Computed values

Calculations on HCHO adsorbed on Ru(0001) precovered with 2.5 acac per nm² (1.59 nm² cell, acac: acetylacetonate) with rev-vdW-DF2 yield an adsorbate net charge from Bader charge analysis of -0.66 e, an adsorbate-induced work function change of 0.02 eV and a highest harmonic vibrational frequency of the adsorbate of 2945 cm-1.
Calculations on CH3CHOH adsorbed on the Mo(110) surface precovered with 4.5 × 10^14 N(CH3)2/cm² (simulation cell of 1.12 nm² in the surface plane) with rev-vdW-DF2 (remark: the layer rearranges into a higher form than its reference, and a lower one may exist) yield an adsorbate net charge from Bader charge analysis of -0.54 e, an adsorbate-induced work function change of -0.13 eV and a highest harmonic vibrational frequency of the adsorbate of 3494 cm-1.
Calculations on Rh(C2H4)2(acac) adsorbed on Rh(111) precovered with 1.3 acac per nm² (1.57 nm² cell, acac: acetylacetonate) with rev-vdW-DF2 yield an adsorbate net charge from Bader charge analysis of -0.39 e, an adsorbate-induced work function change of -0.55 eV and a highest harmonic vibrational frequency of the adsorbate of 3108 cm-1.
With r²SCAN+rVV10, we obtain for SiH3(NiPr2) adsorbed on bare hexagonal La2O3(0001) (coverage 0.83 per nm², intact) a Q_Bader(adsorbate), net of 0.05 e and an adsorption-induced vacuum level shift of 0.18 eV.
With r²SCAN+rVV10, we obtain for EtOH adsorbed on a free monolayer of MoSe2 (coverage 0.66 per nm², intact) a Q_Bader(adsorbate), net of -0.01 e and an adsorption-induced vacuum level shift of -0.07 eV.
Calculations on O2 adsorbed on a bare amorphous HfO2 slab (molecular adsorption, coverage 0.84 nm⁻²) with r²SCAN+rVV10 (remark: one small patch, and a learned potential made the glass) yield a Q_Bader(adsorbate), net of -0.01 e, an adsorption-induced vacuum level shift of -0.26 eV and an adsorbate spin magnetic moment from Hirshfeld partitioning (absolute value) of 1.91 μ_B.
Calculations on cyclo[CCHCHCHCHCH] adsorbed on Ru/Si-terminated CsCl-type RuSi(110) precovered with 12.3 Si per nm² (0.97 nm² cell) with rev-vdW-DF2 (remark: the surface itself rearranges) yield an adsorbate net charge from Bader charge analysis of -0.70 e, an adsorbate-induced work function change of -0.50 eV and a highest harmonic vibrational frequency of the adsorbate of 3097 cm-1.
Calculations on Si2H6* on CO-precovered Si-terminated t-MoSi2(112) (9.7 CO per nm²) (simulation cell of 1.24 nm² in the surface plane) with rev-vdW-DF2 (remark: the surface itself rearranges; the layer has a lower arrangement that the search missed; may include a further rebuilding of the surface) yield an adsorbate net charge from Bader charge analysis of 0.04 e, an adsorbate-induced work function change of -0.44 eV and a highest harmonic vibrational frequency of the adsorbate of 2176 cm-1.
Calculations on cyclo[C(CH2)CCHCHCH] adsorbed on Si-terminated PtSi(011) (axes b < a < c) precovered with 15.8 Si per nm² (1.58 nm² cell) with rev-vdW-DF2 (remark: the surface itself rearranges; the search may have missed a lower arrangement of the layer) yield an adsorbate net charge from Bader charge analysis of -1.90 e, an adsorbate-induced work function change of -0.40 eV and a highest harmonic vibrational frequency of the adsorbate of 3126 cm-1.
Calculations on acac adsorbed on Al/Cu-terminated θ-CuAl2(101) (acac: acetylacetonate) with rev-vdW-DF2 yield an adsorbate net charge from Bader charge analysis of -1.02 e, a ΔΦ_ads at an area of 1.41 nm² per adsorbate of -0.88 eV and a highest harmonic vibrational frequency of the adsorbate of 3120 cm-1.
Calculations on Al(iPr-amd)I adsorbed on Al-terminated Ni2Al3(10-11) (iPr-amd: N,N'-diisopropylacetamidinate) with rev-vdW-DF2 (remark: some starts fell apart, so it may be short-lived) yield an adsorbate net charge from Bader charge analysis of -1.92 e, a ΔΦ_ads at an area of 1.93 nm² per adsorbate of -0.06 eV and a highest harmonic vibrational frequency of the adsorbate of 3054 cm-1.
With r²SCAN+rVV10, we obtain for acetic acid adsorbed on Ge(111), with one Cl on each top Ge atom (molecular adsorption, coverage 0.80 nm⁻²) a Q_Bader(adsorbate), net of 0.00 e and an adsorption-induced vacuum level shift of -0.08 eV.